When an In atom (bonded to 5 O; 3.79 Å from the defect) at an O vacancy holding two H (charge 0; as two H on metals; the missing O was bonded to 2 In, 1 Ga and 1 Zn; nearest metals Zn at 2.0 Å, Ga at 2.4 Å, In at 2.5 Å, In at 2.5 Å and Ga at 3.3 Å) in amorphous InGaZnO4 of low density (4.75 g/cm³) is calculated with r2SCAN (remark: such values missed their lab check, which had only other elements; a learned potential made the glass), the indium-115 quadrupolar coupling C_Q is 338 MHz and the electric field gradient asymmetry parameter is 0.20.
When the aqueous oxidation of the Si-H bond of SiH(GeH3)2-H (a cluster model of SiGe) by H2O2 (3 further explicit waters, etchant at 1 mol/L, multistep oxidation) is calculated with ωB97M-V/SMD//B3LYP-D4 (remark: this method missed its lab check; the change with temperature is unreliable), the activation free energy at 80 °C (largest rise from the reactants or any earlier minimum) is 155.2 kJ mol⁻¹ and the log10 k (Eyring, per bond, k in s⁻¹, 80 °C, 1 M etchant) is -10.1.
We ran r²SCAN ΔSCF on r²SCAN+rVV10 geometries on an S atom (bonded to 2 C, and to Ru of the surface) of intact adsorbed thiophene on bare Ru(0001) (coverage 0.99 per nm²) (remark: its lab check passed, but had no case like this; at best metastable, as a reacted form is lower) and found that its S 2p3/2 core-level binding energy (CLBE, Fermi-level reference, aligned to one measured peak) is 163.39 eV.
When the gas-phase dissociative electron attachment e⁻ + GeH(NMe2)2 → Ge(NMe2)2 + H⁻ is calculated with PBE0-D3(BJ)//ωB97X-D3(BJ) (remark: not checked against measurements), the reaction threshold energy from thermochemistry at 0 K is 0.76 eV.
We ran rev-vdW-DF2 on CH3NC(CH3)(O)NCH2 adsorbed on Co(0001) and found that its smallest bond length between C of the adsorbate and Co of the surface is 2.08 Å, its smallest bond length between H of the adsorbate and Co of the surface is 1.83 Å, its smallest bond length between N of the adsorbate and Co of the surface is 1.96 Å, its smallest bond length between O of the adsorbate and Co of the surface is 1.89 Å, its C-H bond length of the adsorbed species is 1.14 Å and its d_max(C-N) within the adsorbate is 1.55 Å.
We ran transition-state theory on HSE06-D3(BJ)//r²SCAN+rVV10 on the reaction [C6H4N3]* + Mo(CO)6 → [C6H4N3]Mo(CO)5* + CO at a full inhibitor layer of benzotriazole (bound by benzotriazole + OH* → C6H4N3* + H2O; 2.1 per nm²) on a-SiO2 with a surface OH coverage of 4.1 per nm² (10 Pa gas pressure, 1.45 nm² cell) (remark: not checked against measurements; an unconfirmed saddle; one patch of a glass that a learned potential made; the slab has a lower form; with estimated vibrations) and found that its log k (base 10, k in s⁻¹) for the surface reaction from the adsorbed state at 250 °C is -2.8.
We ran ωB97X-D3(BJ) on gaseous Si(iPr)Cl3⁻ (doublet, anion of: trichloro(isopropyl)silane) and found that its net Hirshfeld charge on the Si atom is 0.17 e, its q_Hirshfeld(iPr) is -0.26 e, its least positive Hirshfeld partial charge among the chlorine atoms is -0.35 e, its maximum Cl partial atomic charge (Hirshfeld) is -0.23 e, its unpaired spin population on silicon from Hirshfeld analysis is 0.54 and its Hirshfeld spin population on the isopropyl ligand is 0.06.
We ran RPBE on copper substituting for aluminum at the Σ5 (310)[001] symmetric tilt grain boundary in θ-CuAl2 (Γ = 1/0.91 nm⁻² (antisite atoms)) (remark: not checked against measurements) and found that its solute segregation energy to the energetically preferred site from a substitutional site in bulk CuAl2 (negative if bound) is -0.52 eV.
We ran PBEsol on Al (aluminium) (No. 225) ([100] tensile deformation with full transverse and shear relaxation) (remark: not checked against measurements; in r2SCAN an instability sets in before the peak) and found that its critical engineering strain εc at peak tensile stress is 37.5 %.
When the gas-phase ion-pair formation e⁻ + Hf(MeCp)2Me → Hf(MeCp)2⁺ + CH3⁻ + e⁻ is calculated with PBE0-D3(BJ)//ωB97X-D3(BJ) (remark: not checked against measurements), the reaction threshold energy from thermochemistry at 0 K is 8.36 eV.
When SiClCH2CHCH2_ad → SiCH2CHCH2_ad + Cl_ad on PtSi (011) (Si-terminated, axes b < a < c) is calculated with r²SCAN+rVV10//rev-vdW-DF2 (remark: not checked against measurements), the reaction energy E_rxn, non-interacting separate adsorbates is -0.25 eV.
When PdLa (No. 63) is calculated with HSE06 (remark: not checked against measurements), the product of bulk resistivity and electron mean free path for current along a, with constant mean free path is 13.7 ×10⁻¹⁶ Ω m², the (ρ₀λ)_b, constant mean free path is 17.9 ×10⁻¹⁶ Ω m², the product of bulk resistivity and electron mean free path for current along c, with constant mean free path is 9.66 ×10⁻¹⁶ Ω m² and the ρλ averaged over directions at constant λ is 12.9 ×10⁻¹⁶ Ω m².
We ran PBEsol on a single Cu adatom on W(110) with Cu in a quarter of its top layer (remark: the same calculation in r2SCAN+rVV10 missed its lab check on metal adatoms; the added element's arrangement is assumed) and found that its ΔE_ads from the free atom (negative = exothermic) is -3.992 eV.
We ran ωB97X-D3(BJ) on the bimolecular oxidative-addition reaction between IrCl(CO)3(g) and NH3(g) producing IrH(NH2)Cl(CO)3(g) and found that its Hirshfeld charge on Ir in the product is 0.16 e.
We ran ωB97M-V//PBE0-D3(BJ) on gaseous CoBr and found that its ground-state spin multiplicity (2S+1) is 3.
We ran r²SCAN-D4//PBE0-D3(BJ) on the gas-phase reaction ZnH(NiPr2) → ZnH2 + iPrN=CMe2 (remark: not checked against measurements) and found that its 298 K reaction enthalpy is 98.6 kJ mol⁻¹.